| Compound | Space group | System | Theory | Remark | Result |
|---|---|---|---|---|---|
| Ge1 Pt2 Si2(010) surface | P2<sub>1</sub>/m | 7.2-Å-thick slab | HSEsol+SOC | - | calculated energy gap 0.0 eV |
| Ni4 O8 Si1 Sn1 | F-43m | - | DFT (r2SCAN) | - | B<sub>0</sub> 198 GPa |
| Cd6Hg12Zn3Te19I2 | Cm | close pair | hybrid DFT (HSE06) | doubtful: it includes the strain energy of another functional's geometry | defect pairing energy (negative when pairing is favourable) 0.160 eV |
| As1 Bi2 Ga5 In1 Sb3 | Pmm2 | - | BEEF-vdW | doubtful: it includes the strain energy of another functional's geometry | excess enthalpy over a mechanical mixture of Pmm2 InGa<sub>5</sub>Sb<sub>3</sub>As<sub>3</sub> and Pmm2 InGa<sub>5</sub>Sb<sub>3</sub>Bi<sub>3</sub> 7.315 meV atom⁻¹ |
| Y6C2PS3 | C2/m | - | DFT (PBEsol) | - | calculated energy gap 0.0 eV |
| InTaO4 | C2/m | (001) surface, 19.9 Å film | N12 | - | electron affinity 5.6 eV |
| D024 ZrPd<sub>3</sub>(10-11) surface | P6<sub>3</sub>/mmc | 9.7-Å-thick slab | EAM (force field) | - | E<sub>surf</sub> 1.9 J m-2 |
| GaAl2N2P | P3m1 | (11-20) surface, 5.0 Å film | hybrid DFT (HSE06) | - | ionization potential 5.6 eV |
| trirutile nickel tantalate(001) surface | - | 13.5-Å-thick slab | DFT (r2SCAN) | - | E<sub>surf</sub> 2.6 J m-2 |
| Ca1 O6 Y2 Zr1 | R3 | cadmium replacing yttrium (site 2 of 2), 1 in every 8 substituted | r²SCAN-L | doubtful: it includes the strain energy of another functional's geometry | energy of substitution 8.0 eV |
| Ag2 Mg6 Rh1 | P-3m1 | - | DFT (r2SCAN) | - | electronic DOS in a window of about ±0.4 eV centered on the Fermi energy 0.340 states/eV per atom |
| C1 N5 Nb6 | P-6m2 | bismuth replacing niobium (site 1 of 3), 1 in every 24 substituted | MS-PBEl | - | electronic DOS in a window of about ±0.4 eV centered on the Fermi energy 0.285 states/eV per atom |